{"compound": "RbMgCrCl₆ (rubidium magnesium chromium chloride)", "space_group": "P312", "system": "(101̄0)-layered antiferromagnetic order", "method": "DFT (r2SCAN)", "magnetic moment per atom [μB per atom]": 0.0}
{"compound": "intermetallic Co₃Ag₇", "space_group": "C2/m", "method": "DFT (PBEsol)", "magnetic moment per atom [μB per atom]": 0.5}
{"compound": "TiTa3Co7Cu", "space_group": "P3m1", "method": "DFT (PBEsol)", "magnetic moment per atom [μB per atom]": 0.2}
{"compound": "intermetallic Co₃Pd₄Ni", "space_group": "Pmm2", "system": "uniaxial [010] strain of +1%", "method": "DFT (r2SCAN)", "magnetic moment per atom [μB per atom]": 1.0}
{"compound": "Co2PdSiO4", "space_group": "Fmm2", "system": "+1.5% biaxial strain in the (001) plane", "method": "DFT (r2SCAN)", "magnetic moment per atom [μB per atom]": 0.8}
{"compound": "EuPo (europium polonide)", "space_group": "Fm3̄m", "method": "DFT (r2SCAN)", "magnetic moment per atom [μB per atom]": 3.5}
{"compound": "intermetallic CoPt₁₂Ni₃", "space_group": "P4/mmm", "system": "lattice fixed to that of CoPt₁₂Pd₃", "method": "DFT (PBEsol)", "magnetic moment per atom [μB per atom]": 0.4}
{"compound": "Ag2CoSnS4", "space_group": "I-4", "method": "mBEEF", "magnetic moment per atom [μB per atom]": 0.0}
{"compound": "MgNiO₂ (magnesium nickel oxide)", "space_group": "Pmmm", "method": "CAM-B3LYP", "magnetic moment per atom [μB per atom]": 0.0}
{"compound": "Zn₂MnO₃ (zinc manganese oxide)", "space_group": "P3̄m1", "method": "DFT (r2SCAN)", "magnetic moment per atom [μB per atom]": 0.8}
{"compound": "HgIrF6", "space_group": "R-3", "method": "hybrid DFT (HSE06)", "magnetic moment per atom [μB per atom]": 0.1}
{"compound": "intermetallic Co₅PtPdNi₃", "space_group": "Amm2", "method": "HSE12s", "magnetic moment per atom [μB per atom]": 1.4}